First-principles data

| compound | space group | system | functional | remark | vertical emission energy for radiative hole capture by the 0 state [eV] |
|---|---|---|---|---|---|
| MgZnSe2 | P-4m2 | Sn on Zn's site, an ordered alloy | r2SCAN+rVV10 with HSE06 band edges | such peaks were too low in GaN | 1.19 |